hydroxylated monoclinic HfO2(-111) surface (2.3 terminal OH/nm², 2.3 bridging OH/nm²), C atom (in C12H15HfO; bonded to 3 C and Hf; one of 2 alike) of the adsorbed product of the step O-Hf(MeCp)2(OMe)* + H2O → O-Hf(MeCp)2(OH)* + MeOH (earlier: Hf(MeCp)2Me(OMe) binds at O-H and loses Me as CH4), coverage 0.76 per nm² / r2SCAN ΔSCF on r2SCAN+rVV10 geometries (remark: not checked against measurements; the product may have lower forms) / core-level C 1s binding-energy shift (relative to C bonded to 3 C and Hf in gaseous Hf(MeCp)2Me(OMe)): -0.12 eV
C3H4N2 binding to [Pd(C3H4N2)(H2O)3]²⁺ in water (giving [Pd(C3H4N2)2(H2O)2]²⁺ + H2O), ligand, in any protonation state: pyrazole / r2SCAN-D4/SMD//B3LYP-D4 with no outer waters (remark: the same calculation in ωB97M-V/SMD missed its lab check; the method's mean absolute error on like measurements is 10.1 log units) / log₁₀ K_bind (25 °C): 10.0
reaction WH2Cp2(g) → W(s) + 5/3 CHCCHCHCCH(g) + 8/3 H2(g) / CCSD(T) with measured sublimation enthalpies / heat of reaction at 298 K (ΔH): 6.36 eV
amorphous Ta2O5 with 4.7 OH per nm², surface O atom (bonded to 2 Ta, and to Al of the adsorbate; 1.7 Å below the adsorbate-free surface's top heavy atom) beside the adsorbed product of the step O-H* + AlMe2(OiPr) → O-AlMe(OiPr)* + CH4, coverage 0.79 per nm² / r2SCAN on r2SCAN+rVV10 geometries (remark: one small patch, and a learned potential made the glass; the surface is metastable, as it has a lower form; the product may have lower forms) / ground-state q_Bader(O): -1.38 e / Bader charge on core-ionised O, counting the hole's positive charge: -0.83 e
AlN, Tc_Al center, net spin 2 μB at charge +2 and 1 μB at charge +1 / hybrid DFT (HSE06) (remark: such values missed their lab check) / reorganization energy in charge state +2, from the optimized geometry of charge state +1: 0.70 eV / Huang–Rhys factor for lattice relaxation after the charge-state change +1 → +2, evaluated in charge state +2: 14 / effective vibrational quantum ħΩ at charge +2 along the generalized coordinate Q between charge states +2 and +1: 42 meV / reorganization energy in charge state +1, from the optimized geometry of charge state +2: 0.70 eV / Huang–Rhys factor for lattice relaxation after the charge-state change +2 → +1, evaluated in charge state +1: 14 / effective vibrational quantum ħΩ at charge +1 along the generalized coordinate Q between charge states +2 and +1: 42 meV
BP/WSSe heterobilayer (BP above, WSSe ordered Se–W–S bottom to top) in the AbA Ac stacking, sites lettered from the bottom, anions in capitals, strained to a common lattice / optB86b-vdW (remark: not checked against measurements) / electrostatic potential offset between vacuum plateaus (top minus bottom): -622.2 mV
HfZrO4 in Pc, monoclinic, La_Hf-Y_Zr associate, polar orthorhombic phase, Hf and Zr in alternate (001) planes, charge 0 / DFT (r2SCAN) (remark: such values missed their lab check) / initial-state O 1s BE shift vs. pristine bulk (one atom at 3.2 Å from the defect center, lower-valued of 2 distinct environments there): -0.25 eV / initial-state chemical shift of the oxygen 1s binding energy, referenced to the perfect lattice, for the atom with the higher value of 2 distinct kinds lying 3.2 Å from the centre of the defect: 0.37 eV / initial-state O 1s BE shift vs. pristine bulk (one atom, 3.3 Å from defect center): 3.10 eV / initial-state O 1s BE shift vs. pristine bulk (one atom, 3.5 Å from defect center): 0.01 eV / initial-state O 1s BE shift vs. pristine bulk (one atom, 3.9 Å from defect center): -0.20 eV / initial-state O 1s BE shift vs. pristine bulk (one atom at 4.0 Å from the defect center, lower-valued of 2 distinct environments there): -0.37 eV
tungsten at the coincidence interface joining Rh(111) to bcc Ta(110), most stable site, one solute atom per 0.75 nm², matched at 6:5 surface cells, rotated by 19.5°, Ta strained by -0.4% and -2.4% / DFT (r2SCAN) (remark: an idealized interface, with no sites tried inside the Ta) / distance between the tungsten solute and its closest rhodium neighbor: 2.61 Å / Bader charge of solute W: 1.17 e / Voronoi volume of the W solute: 13.5 Å^3